First-principles data

Experimentally, WSi2 (hexagonal, P6222) has a band gap of 0.4 eV (film, from temperature dependence of resistivity, resistivity versus temperature). We ran HSE06 hybrid DFT on C40 WSi2 and found that its calculated smallest direct band-gap energy Eg,dir is 1.15 eV and its calculated band-gap energy (incl. SOC) is 0.40 eV.

We ran HSE06 hybrid DFT on orthorhombic O7 Pb2 Sb2 [#46] and found that its calculated smallest direct band-gap energy Eg,dir is 3.34 eV.

When rhombohedral B2 Hf1 O6 Zn1 [#148] is calculated with HSE06 hybrid DFT, the calculated smallest direct band-gap energy Eg,dir is 6.66 eV and the calculated band-gap energy (incl. SOC) is 6.55 eV.

We ran HSEsol on wolframite InNbO4 and found that its calculated smallest direct band-gap energy Eg,dir is 5.06 eV, its volumetric mass density is 6.40 g/cm3 and its formation energy with respect to competing phases is -56 meV atom⁻¹.